Simulation summary

BaBiClSr [#123] was studied in PET-OMat-S (machine-learned potential), where its lowest optical phonon frequency at Γ (imaginary shown as negative) equals 13.73 cm⁻¹.
NbSe8Sn3 [#187] was studied in PBE+D3(BJ), where its ΔH_f equals -0.29 eV per atom.
Within PBEsol, WMoGeSi3 [Cm] (+4.5% uniaxial strain along [100]) is found to have an a of 8.929 angstrom, a b-axis lattice constant of 3.197 angstrom, a c-axis length of 6.459 angstrom, a D_calc of 8.555 g/cm3, a ⟨d_NN⟩ of 2.602 angstrom and a min. Ge–1NN distance of 2.647 angstrom.
Within RPBE, InGaAl4Sb6 [P3m1] (remark: doubtful: the gap is so narrow that the bands may be inverted) is found to have an average electron effective mass of 0.04 m0.
Within PBE+U, GdIn4Rh [#51] is found to have a highest spin magnetic moment among all atomic sites of 6.970 Bohr magnetons.
MoSTe [#160] (at 1 GPa) was studied in PET-OMAD-S+D3(BJ) (machine-learned potential) (remark: without LO-TO splitting), where its highest optical phonon frequency at Γ equals 427 cm⁻¹.
cubic double perovskite BYNO (+1.8% shear strain between [110] and [001]) was studied in PET-OMAD-S (machine-learned potential), where its strain energy equals 0.943 meV atom⁻¹ and its shearing stress (τ) equals 1.119 GPa.
NbTe2Y [#164] was studied in PBE, where its average DOS within approximately ±0.2 eV of the Fermi level equals 0.520 states/eV per atom and its average band velocity magnitude at E_F equals 2.918 10⁵ m/s.
Within PBEsol, a sheet of ZnGeBr6 is found to have an average in-plane Young's modulus of the sheet of 21.86 N/m.
Within PET-OMat-S (machine-learned potential), Al2GeO7Si [#8] (-2.25% biaxial strain in the (001) plane) is found to have a volume of 10.5 Å³ per atom.
Within PBE, Co3GeSi2Ti3 [#174] (+2% biaxial strain in the (0001) plane) is found to have an average DOS within approximately ±0.2 eV of the Fermi level of 0.850 states/eV per atom, a spin polarisation of the electronic states near the Fermi level of 9.50 %, a highest spin magnetic moment among all atomic sites of 0.399 Bohr magnetons, a strain energy of 6.370 meV atom⁻¹ and a mean in-plane stress σ_∥ (positive = tensile) of 3.425 GPa.
Within PBE, La4N2S3 [#58] is found to have a lowest optical phonon frequency at Γ (imaginary shown as negative) of 37.20 cm⁻¹.
Be4CdS3Se2 [#160] was studied in r2SCAN, where its theoretical minimum direct energy gap equals 2.579 eV.
Within PBE, AgNa2Sn [#194] is found to have a lowest optical phonon frequency at Γ (imaginary shown as negative) of 31.22 cm⁻¹.
tetragonal rutile vanadium dioxide was studied in PBE, where its magnetic moment equals 0.33 μB per atom.
Ga2InN3 [#156] (+2.4% uniaxial strain along [1-100]) was studied in HSE06@PBE, where its theoretical minimum direct energy gap equals 1.430 eV.